DFT results

We ran r2SCAN with HSE06 band edges on the v_O defect in Sr3(BO3)P in P6_3/mmc (under the most favorable growth conditions for the defect) and found that its formation energy (E_F = E_g/2) is 1.29 eV. When the La_Ca defect in calcium selenogallate in Fddd (8a (0.12, 0.12, 0.12), allowed μ_i giving the lowest defect ΔH_f) is calculated with r2SCAN with HSE06 band edges (remark: further charges may be stable), the formation energy (E_F = E_g/2) is 0.02 eV. When the Li_Ca defect in BaCaZnP2 in Cmc2_1 (under the most favorable growth conditions for the defect) is calculated with r2SCAN+rVV10 with HSE06 band edges, the formation energy (E_F = E_g/2) is 0.54 eV. When the Y_i defect in M'-yttrium tantalate in P2/c (under the most favorable growth conditions for the defect) is calculated with r2SCAN with HSE06 band edges, the formation energy (E_F = E_g/2) is 2.83 eV. We ran r2SCAN with HSE06 band edges on Li on Zn's site in MgZnO2 in P3m1 (in the growth that favours it most) (remark: further charges may be stable) and found that its formation energy (E_F = E_g/2) is 0.78 eV. We ran r2SCAN with HSE06 band edges on Mg on Cu's site in YCuSe2 in C2/m (in the growth that favours it most) and found that its formation energy (E_F = E_g/2) is 1.15 eV. When the Hf_Dy defect in dysprosium oxide in P-3m1 (under the most favorable growth conditions for the defect) is calculated with r2SCAN with HSE06 band edges, the formation energy (E_F = E_g/2) is -0.79 eV. When Al on Si's site in Mg2Si in Fm-3m (in the growth that favours it most) is calculated with r2SCAN with HSE06 band edges, the formation energy (E_F = E_g/2) is 1.01 eV. We ran r2SCAN with HSE06 band edges on B on Si's site in SiO2 in C2221 (in the growth that favours it most) (remark: further charges may be stable) and found that its formation energy (E_F = E_g/2) is 0.91 eV. We ran r2SCAN with HSE06 band edges on interstitial N in CaSiN2 in Pbca (in the growth that favours it most) (remark: further charges may be stable) and found that its formation energy (E_F = E_g/2) is 2.88 eV. When the v_Ca defect in CaPdP2O7 in Imma (under the most favorable growth conditions for the defect) is calculated with r2SCAN with HSE06 band edges (remark: further charges may be stable), the formation energy (E_F = E_g/2) is 0.85 eV. We ran r2SCAN with HSE06 band edges on the S_O defect in calcium acid pyrophosphate in C2/c (Wyckoff position 4e (0, 0.53, 0.25), at the chemical potential limit most favorable to the defect) (remark: further charges may be stable) and found that its formation energy (E_F = E_g/2) is 1.50 eV. We ran r2SCAN with HSE06 band edges on N on O's site in Ba2Sc2(B2O5)(BO3)2 in C2/c (site 4e at 0 0.58 0.25, in the growth that favours it most) and found that its formation energy (E_F = E_g/2) is 1.72 eV. When Hf vacancy in HfZr3O8 in P1 (in the growth that favours it most) is calculated with r2SCAN with HSE06 band edges (remark: further charges may be stable), the formation energy (E_F = E_g/2) is 2.50 eV. We ran r2SCAN with HSE06 band edges on the O_i defect in tungsten trioxide in P2_1/c (under the most favorable growth conditions for the defect) and found that its formation energy (E_F = E_g/2) is 2.71 eV. We ran r2SCAN with HSE06 band edges on the S_O defect in smithsonite (zinc carbonate) in R-3c (under the most favorable growth conditions for the defect) (remark: further charges may be stable) and found that its formation energy (E_F = E_g/2) is 2.16 eV.